Simulation summary

* SiO2(101) (α-cristobalite) terminated by 2.4 OH and 2.4 trimethylsilyloxy groups per nm², band of the symmetric C-H stretch of CH3 bonded to Si (the higher in wavenumber of 2 such; 2 modes per cell) at the reacting site after the step O-H* + HfCl4 → O-HfCl3* + HCl, simulation cell of 1.6 nm²: rev-vdW-DF2 (remark: one of several forms of this termination; the product may have lower forms) mean length of the stretching bonds 1.102 Å